formula & system & functional & remark & activation energy for molecular desorption from the Arrhenius equation at 250 °C [eV] & log10 of the rate coefficient for molecular desorption in s⁻¹ at 150 °C & log10 of the rate coefficient for molecular desorption in s⁻¹ at 250 °C & log10 of the rate coefficient for molecular desorption in s⁻¹ at 350 °C \\
\hline
amorphous HfO2 with 6.7 F per nm² & HfCl4 adsorbed on a full inhibitor layer of aniline (bound by aniline → aniline*; 3.3 per nm²), less one molecule per cell,, 1.19 nm² cell & transition-state theory on ωB97M-V//r2SCAN+rVV10 & not checked against measurements; it binds more strongly between the inhibitors; one patch of a glass that a learned potential made; the slab has a lower form; with estimated vibrations & 1.47 & 0.4 & 3.8 & 6.0 \\